Computed values

Sn3S5Se in No. 157, ε_biax = -0.75% in the (0001) plane by r2SCAN+D3(BJ) => lattice constant a 6.336 Å, lattice constant c 6.051 Å, density 4.699 g/cm³, mean distance to the nearest neighbour 2.571 Å, shortest distance from Sn to its first shell of neighbours 2.558 Å, longest distance from Sn to its first shell of neighbours 2.674 Å